First-principles data

At the r2SCAN+D4 level, the (0001) surface of Nb2CI2 in P-3m1 shows a workfunction of 3.9 eV.